According to DFT-r2SCAN, Se6S2 in P21/c, No. 14 has a magnetic moment of 0.00 μ_B/atom. At the DFT-r2SCAN level, Na4SnO4 in P-1, No. 2 shows a magnetic moment of 0.00 μ_B/atom. At the DFT-r2SCAN level, Rb3Na2Hg9 in Immm, No. 71 shows a magnetic moment of 0.00 μ_B/atom. At the DFT-r2SCAN level, ScCo4In in F-43m, No. 216 shows a magnetic moment of 1.07 μ_B/atom. According to DFT-r2SCAN, V6NiSi in Pm-3, No. 200 has a magnetic moment of 0.35 μ_B/atom. At the r2SCAN+U level, ZnFeO2 in P-4m2, No. 115 shows a magnetic moment of 0.00 μ_B/atom. According to DFT-r2SCAN, Na5Li2Te2 in P4/nmm, No. 129 has a magnetic moment of 0.00 μ_B/atom. At the r2SCAN+rVV10 level, ZnGaSnAs3 in C2221, No. 20 shows a magnetic moment of 0.00 μ_B/atom. According to DFT-r2SCAN, Y3SiSe2 in Immm has a magnetic moment of 0.00 μ_B/atom. At the HSE06+D3 level, MoP2S2 in P3m1, No. 156 shows a magnetic moment of 0.00 μ_B/atom. At the DFT-r2SCAN level, CuNbN2 in R-3m shows a magnetic moment of 0.00 μ_B/atom. At the DFT-r2SCAN level, KHf2Zr6As4Te8 in P-3m1, No. 164 shows a magnetic moment of 0.00 μ_B/atom. According to DFT-r2SCAN, ZnGa4ON4 in P3m1, No. 156 has a magnetic moment of 0.00 μ_B/atom. At the DFT-r2SCAN level, Sc5Tc3B4 in Pmmm, No. 47 shows a magnetic moment of 0.00 μ_B/atom. According to r2SCAN+U+rVV10, Ni6CrO8 in Immm, No. 71 has a magnetic moment of 0.27 μ_B/atom. According to DFT-r2SCAN, Mg4Cd2SeS5 in P3m1, No. 156 has a magnetic moment of 0.00 μ_B/atom.